Calculated properties

- Y2Ga5N7 [R-3m]: PET-MAD-S 1.6 (machine-learned potential) (remark: without LO-TO splitting) top optical phonon 676 cm-1
- Ruddlesden-Popper Sr2SnO4 [I4/mmm], under biaxial strain of -2.4% in the (100) plane: rigid-ion Morse (force field) (remark: without LO-TO splitting) top optical phonon 844 cm-1